Heusler VNi₂Ga | PET-OMAD-S (machine-learned potential) | bulk modulus B 192 GPa
monoclinic InAl₄BiSb₄ [Cm, No. 8] | PET-MAD-S 1.6+D3(BJ) (machine-learned potential) | bulk modulus B 49 GPa
Ca2AuAs [R3m] | DFT (PBEsol) | bulk modulus B 40 GPa
ZrV2TaN4 [P2/m] | DFT (PBEsol) | bulk modulus B 288 GPa
orthorhombic BaAg₂GaSn [Imm2, No. 44] | PET-OMat-S (machine-learned potential) | bulk modulus B 45 GPa
tetragonal AlVPd₂ [P4/mmm, No. 123] | PET-OMAD-S (machine-learned potential) | bulk modulus B 185 GPa
cubic Ti₂NbPd [Fm3̄m, No. 225] | HSE06 hybrid DFT | bulk modulus B 161 GPa
orthorhombic Cd₂HgZnSe₂S₂ [Pmm2, No. 25] | MACE-MPA-0 (machine-learned potential) | bulk modulus B 47 GPa
monoclinic VMoGe₄ [C2/m, No. 12] | PET-OMat-S (machine-learned potential) | bulk modulus B 144 GPa
rhombohedral CeOHI [R3̄m, No. 166] | rVV10 | bulk modulus B 44 GPa
orthorhombic Ca₂AuCu [Amm2, No. 38] | PET-MAD-S 1.6 (machine-learned potential) | bulk modulus B 43 GPa
tetragonal Cs₂Na₂OIBr [I4mm, No. 107] | DFT (PBEsol) | bulk modulus B 13 GPa
orthorhombic Na₂SiS₃ [Cmc2₁, No. 36] | MACE-MPA-0 (machine-learned potential) | bulk modulus B 30 GPa
Sr2CaSnTe4 [P2/m] | PET-OMat-S (machine-learned potential) | bulk modulus B 34 GPa
Mg2GeSiAs4 [I-42m] | PET-MAD-S 1.6 (machine-learned potential) | bulk modulus B 57 GPa
Si6C3Sn2Ge [Fmm2] | SG4 | bulk modulus B 107 GPa
monoclinic Zn₃SbI₃ [Pm, No. 6] | PET-OMAD-S (machine-learned potential) | bulk modulus B 20 GPa
Mg3MnSe2Te2 [R3m] | PET-OMat-S+D3(BJ) (machine-learned potential) (remark: not the ground state) | bulk modulus B 43 GPa
MoV2S6 [R-3] | r²SCAN+rVV10 | bulk modulus B 50 GPa
cubic YZrAl₄ [F4̄3m, No. 216] | DFT (PBEsol) | bulk modulus B 101 GPa
CrNi5 [F-43m] | SevenNet-0 (machine-learned potential) (remark: not the ground state) | bulk modulus B 167 GPa
orthorhombic Au₅Al [Cmmm, No. 65] | DFT (PBEsol) | bulk modulus B 165 GPa
monoclinic BaGaTaO₅ [C2/c, No. 15] | MACE-MPA-0 (machine-learned potential) | bulk modulus B 117 GPa
KNaYScTe4 [P2/m] | DFT (PBEsol) | bulk modulus B 32 GPa